DFT results

Crystal & Space group & Case & Method & Remark & Work function Φ [eV] \\
\hline
RbMo3Se3 & P63/m & (10-10) face, 8.0 Å film & r²SCAN & - & 2.92 \\
ZrSnSe4 & C2/m & nanosheet, 1 layer & rev-vdW-DF2 & - & 6.05 \\
Ti5Mn4Cu & P4/mmm & (101) face, 11.6 Å film & r²SCAN & doubtful & 3.55 \\
TaW3Mo4 & Immm & (010) face, 4.5 Å film & PBEsol & - & 4.58 \\
Y3PTe2 & P-3m1 & (10-10) face, 7.1 Å film & PBEsol & - & 3.38 \\
Au3AgZn4 & R-3m & (11-20) surface, 11.0 Å film & WC & - & 4.66 \\
ScZnSn & Pnma & (010) face, 6.4 Å film & r²SCAN & - & 4.14 \\
TiIrZnGa & F-43m & (110) face, 8.6 Å film & HSE06 & doubtful & 4.57 \\
Gd2AgZn & P4/mmm & (110) face, 10.1 Å film & PBEsol & - & 3.23 \\
Mo2Si3C5 & Imm2 & (010) face, 22.9 Å film & PBEsol & - & 5.21 \\
TiTaMo2 & Cmcm & (110) face, 10.3 Å film & rev-vdW-DF2 & - & 4.32 \\
Mg4NiAu2 & R-3m & (10-10) face, 6.4 Å film & LDA & - & 3.85 \\